At the rev-vdW-DF2 level, an ordered monolayer of the thiol C10H5F17S (R-SH → RS* + ½ H2, R = 1H,1H,2H,2H-perfluorodecyl) on bare β-Mo2N-type tetragonal W2N(001) (2.73 molecules/nm², 1 per cell) (remark: not checked against measurements; the uncoated surface has a lower, rebuilt form) shows a reaction energy per molecule (from the uncoated surface and the gas, negative if favourable) of -2.89 eV and a reaction energy per area (from the uncoated surface and the gas, negative if favourable) of -7.9 eV/nm².

At the RPBE//r2SCAN+rVV10 level, the reaction NH3 → NH2* + H* (dissociative adsorption) on clean Ni(111) (surface supercell of 0.83 nm²) (remark: not checked against measurements) shows an adsorption energy before reaction (negative if bound) of -0.45 eV and a reaction energy (from the separated reactants to the product) of -0.15 eV.